Calculated properties

monoclinic Cd2Hg6Se3STe4 (Pm)
functional: r²SCAN
excess enthalpy over a mechanical mixture of R3m Hg3CdSe2Te2 and R3m Hg3CdS2Te2: -2.730 meV per atom